Simulation summary

Formula & Space group & System & Functional & Result \\
\hline
aluminium nitride (AlN) & - & Be-on-Al substitution paired with a C-on-N substitution, charge -1, spin 1/2, about C3v symmetry, nucleus: Al with 3 N at 1.89 to 1.93 Å and 1 C at 1.90 Å, 1.9 Å from the atom with the most spin, mean of 3 alike & PBEsol on HSE06 geometries & ²⁷Al quadrupolar coupling constant -8.66 MHz; atomic spin population (Voronoi partitioning) 0.013 electrons \\
sapphire (aluminum(III) oxide) & - & Tc-on-Al substitution, charge +1, spin 3/2, about C3 symmetry, nucleus: Al with 6 O at 1.85 to 1.98 Å, 3.52 Å from the atom with the most spin, mean of 3 alike & HSE & ²⁷Al quadrupolar coupling constant -1.59 MHz; quadrupole asymmetry parameter 0.89; atomic spin population (Voronoi partitioning) 0.003 electrons; spin-up minus spin-down s occupation in the atom's PAW sphere 0.001 electrons; atomic p spin population ρ$_p$ (PAW sphere) 0.001 electrons; atomic d spin population ρ$_d$ (PAW sphere) 0.001 electrons \\
rutile SnO2 & P42/mnm & Al on Sn's site next to Zn on Sn's site, charge -2, spin 1/2, about Cs symmetry, nucleus: Al with 6 O at 1.88 to 2.01 Å, part of the defect, 2.01 Å from the atom with the most spin & DD-PBE0 on HSE06 geometries & ²⁷Al quadrupolar coupling constant -2.31 MHz; atomic spin population (Voronoi partitioning) -0.007 electrons \\